Simulation summary

AgAu3 (Cmmm, #65), copper-on-silver substitution (CuAg), 1 of 8 replaced | r2SCAN meta-GGA | ΔE_sub: 0.28 eV
BiSeSn (P3m1, #156), atomically thin sheet, 1-layer | PET-MAD-S 1.6 (machine-learned potential) (remark: doubtful: it includes the strain energy of another functional's geometry) | formation energy: -0.18 eV atom⁻¹
Fe9Pd2Pt (P-3m1, #164), (0001) slab, film thickness 6.4 Å | GGA-PBEsol | WF: 4.91 eV
MgS2Te2Zn3 (Pm, #6), neutral magnesium antisite on the zinc site (MgZn) (site 1 of 3), relative to the pure elements, supercell of 32 atoms | DFT-LDA | ΔEf: -0.73 eV
Mo2SeTe3, neutral molybdenum antisite on the selenium site (MoSe) in a sheet, relative to the pure elements, supercell of 36 atoms | GGA-PBEsol | ΔEf: 4.62 eV
AsP3 (Pm), sheet, 1 layer | r²SCAN+D3(BJ) | theoretical Eg: 2.01 eV
Pt2S2SeTe (P3m1, #156), arsenic-on-tellurium substitution (AsTe) (site 2 of 2), 1 of 6 replaced | HSE06+D3(BJ) (remark: doubtful: it relaxed to a cell whose proportions differ from the given one's by over 8%) | electronic density of states near the Fermi level (within about 0.4 eV): 0.104 states/eV per atom
AuCo2In3Ni4 (Pm, #6) | GGA-PBEsol | average volume per atom: 15.1 Å3/atom
AuSn4, (001)-oriented film, ca. 10 Å thick, outermost tin exchanged for antimony | GGA-PBEsol | theoretical Eg: 0.00 eV
SiTi5 (Cmmm, #65) | PET-OMAD-S (machine-learned potential) | formation energy: -0.31 eV atom⁻¹
ditantalum silicide (Pnma, #62), (100) slab, film thickness 13.4 Å | PET-OMat-S (machine-learned potential) | surface energy γ: 2.94 J m-2
Pd7InSb2As2 (C2/m), neutral Pd vacancy (6-fold site), 48-atom cell | r²SCAN+D3(BJ) | electronic density of states near the Fermi level (within about 0.4 eV): 0.333 states/eV per atom
Ag8Rh (I4/mmm, #139), (001) slab, film thickness 4.1 Å | HSE06 hybrid DFT (remark: doubtful: it includes the strain energy of another functional's geometry) | surface energy γ: 0.98 J m-2
Ga2Al3N3P2 (R3m), Ge substituting for P (next to 1 Al and 3 Ga), 1 in 8 | HSE06 hybrid DFT | electronic density of states near the Fermi level (within about 0.4 eV): 0.072 states/eV per atom
Ca2CuNiSn4 (Amm2, #38), (110) slab, film thickness 7.8 Å | r2SCAN meta-GGA | WF: 3.91 eV
hexagonal tungsten silicide (P6222, #180), chromium-on-tungsten substitution (CrW), 1 of 9 replaced | r²SCAN+rVV10 | ΔE_sub: 0.12 eV